Simulation summary

| Compound | Symmetry | System | Method | Remark | Result |
|---|---|---|---|---|---|
| Ti2W | I4/mmm | -1.5% biaxial strain in the (001) plane | vdW-DF2 | - | density of states within about 0.2 eV of the Fermi level 1.826 states/eV per atom; mean Fermi velocity 2.596 10⁵ m/s; energy relative to the unstrained cell 4.377 meV/atom; mean in-plane stress, positive in tension -2.782 GPa |
| WRh<sub>3</sub> | P6<sub>3</sub>/mmc | - | HSE06 | doubtful | density of states within about 0.2 eV of the Fermi level 0.556 states/eV per atom |
| TiTaHfRu<sub>3</sub> | P3m1 | in the unit cell of TiTaNbRu<sub>3</sub> | r2SCAN | - | density of states within about 0.2 eV of the Fermi level 0.541 states/eV per atom; Drude plasma energy (mean over directions) 4.255 eV; Drude plasma energy (in the basal plane) 4.099 eV; Drude plasma energy (along c) 4.552 eV; resistivity times mean free path, ρλ (mean over directions) 14.11 10⁻¹⁶ Ω m²; resistivity times mean free path, ρλ (in the basal plane) 14.88 10⁻¹⁶ Ω m² |
| Ge<sub>7</sub>C | Amm2 | - | HSE06 | - | density of states within about 0.2 eV of the Fermi level 0.055 states/eV per atom; shear modulus (Hill average) 59.09 GPa; Young's modulus (Hill average) 143.2 GPa; Poisson's ratio (Hill average) 0.212; Vickers hardness (empirical estimate) 8.923 GPa; longitudinal speed of sound in a polycrystal 5.467 km/s |
| Ti | P6/mmm | +2.4% uniaxial strain along [1-100], other dimensions held | rSCAN | doubtful: the average over energy may be far from the value at the Fermi level itself, and can even change the other way | density of states within about 0.2 eV of the Fermi level 0.843 states/eV per atom |
| TiPtCuZn | I-4m2 | - | r2SCAN | - | density of states within about 0.2 eV of the Fermi level 0.702 states/eV per atom; mean Fermi velocity 3.394 10⁵ m/s; Drude plasma energy (mean over directions) 4.057 eV; Drude plasma energy (along c) 4.030 eV; resistivity times mean free path, ρλ (mean over directions) 11.00 10⁻¹⁶ Ω m²; resistivity times mean free path, ρλ (in the basal plane) 10.92 10⁻¹⁶ Ω m² |
| Ca<sub>2</sub>PtAuP<sub>2</sub> | P-6m2 | +4.5% equibiaxial strain in (001) | HISS+SOC | - | density of states within about 0.2 eV of the Fermi level 0.148 states/eV per atom; energy relative to the unstrained cell 35.31 meV/atom; mean in-plane stress, positive in tension 5.749 GPa |
| W2Mo3C5 | P-6m2 | - | r2SCAN+rVV10 | - | density of states within about 0.2 eV of the Fermi level 0.176 states/eV per atom |
| RuNi4 | R-3m | - | HSE06 | doubtful: the cell isn't fully relaxed | density of states within about 0.2 eV of the Fermi level 0.473 states/eV per atom; spin polarisation near the Fermi level -47.39 %; largest spin moment on one atom 1.299 μB |
| TiRhCuSi<sub>2</sub> | I-4m2 | - | HSE06 | - | density of states within about 0.2 eV of the Fermi level 0.310 states/eV per atom |
| LiAg2Si | Fm-3m | - | MS1 | - | density of states within about 0.2 eV of the Fermi level 0.228 states/eV per atom; mean Fermi velocity 11.60 10⁵ m/s |
| Sn<sub>3</sub>Ge<sub>4</sub>C | P3m1 | +2% strain along [0001], no Poisson relaxation | PBEsol | doubtful | density of states within about 0.2 eV of the Fermi level 0.162 states/eV per atom |
| Ti2ZnN | P63/mmc | +2% biaxial strain in the (0001) plane | r2SCAN+rVV10 | - | density of states within about 0.2 eV of the Fermi level 0.429 states/eV per atom; energy relative to the unstrained cell 11.19 meV/atom; mean in-plane stress, positive in tension 6.965 GPa |
| ScZr<sub>2</sub>AgCu<sub>2</sub>Al<sub>3</sub> | Amm2 | - | r2SCAN | - | density of states within about 0.2 eV of the Fermi level 0.478 states/eV per atom |
| V<sub>2</sub>AsC MAX phase | - | - | PBEsol | - | density of states within about 0.2 eV of the Fermi level 0.591 states/eV per atom |
| rhombohedral antimony | R-3m | -3% equibiaxial strain in (10-10) | WC | - | density of states within about 0.2 eV of the Fermi level 0.090 states/eV per atom |